Calculated properties

Si dangling bond back-bonded to three Si atoms near the Al$_{2}$O$_{3}$/Si(001) interface, 0.9 Å into the Si from interface 1, the upper (001) face of Si against Al2O3, total charge 0, reaction: Si-H + NH3 → Si-NH2 + H2
functional: hybrid DFT (HSE06)
remark: one path at one site in one model; an end point may not be fully relaxed; the path dips below its start; not checked against measurements
initial-state energy relative to the isolated neutral passivated site and gas-phase NH$_{3}$: 0.96 eV